First-principles data

r2SCAN+D3(BJ) run on CsRbNa2Se2 (space group P4mm) finished: formation enthalpy = -1.3 eV/atom
GFN1-xTB (tight binding) run on δ′-dititanium nitride (space group I4_1/amd, #141), +2% equibiaxial strain in (001), other strain components zero finished: minimum optical phonon frequency ω_min at the Γ point (imaginary modes negative) = 173.6 1/cm
HSE run on Ba2RuRhGe2 (space group P-4m2) (remark: doubtful: it relaxed to a cell whose proportions differ from the given one's by over 8%; without LO-TO splitting) finished: highest-frequency Γ mode without LO–TO splitting = 269 1/cm
HSE06+D3(BJ) run on Ga3AlS4F4 (space group P3m1, #156) finished: theoretical lowest direct bandgap = 4.839 eV